Simulation summary

Formula, Case, Method, Remark, Result
hydroxyl-terminated α-Al2O3(0001) at a bridging OH coverage of 15.3 nm⁻², "C atom (in C4H10AlO; bonded to 3 H and Al) of the adsorbed product of the step O-H* + AlMe2(OiPr) → O-AlMe(OiPr)* + CH4, 0.73 nm⁻² coverage", HSE06 ΔSCF on r2SCAN+rVV10 geometries, "its lab check passed, but had no case like this; the product may have lower forms", "core-level C 1s binding energy (from the vacuum level of the adsorbate-free surface, calibrated to one measured line) 287.47 eV"
decomposition of CH2CCHC(CH2)O* to CH2C(O)CHCCH* and H* on the Sc/Si-terminated (010) surface of ScSi indexed with c < a < b, -, RPBE//rev-vdW-DF2, -, activation barrier from the adsorbed reactant 1.35 eV
potassium interstitial in amorphous W2N, "inserted into the largest voids, then relaxed, average over sites", RPBE on r2SCAN geometries, not checked against measurements; a learned potential made the glass, solution energy (against bulk K) 1.72 eV
gas-phase dissociative ionization e⁻ + Pd(allyl)H → Pd(allyl)⁺ + H + 2 e⁻, -, ωB97M-V//ωB97X-D3(BJ), not checked against measurements, thermochemical threshold energy at 0 K 9.00 eV